## ordered GaP₀.₂As₀.₈ (space group I4̄m2, tetragonal)
r2SCANh results
theoretical VBM–CBM gap: 1.69 eV
experimental value: GaP0.2As0.8 (alloy, F-43m): band gap = 1.65 eV (300 K, direct, electroreflectance)

## CaGa2S4 (space group Cccm)
r2SCAN results
a: 6.011 Å
unit cell dimension b: 10.15 Å
c-axis length: 10.18 Å
ρ: 3.291 g cm⁻³
⟨dNN⟩: 2.376 Å
average nearest-neighbor distance around S (CN = 2): 2.291 Å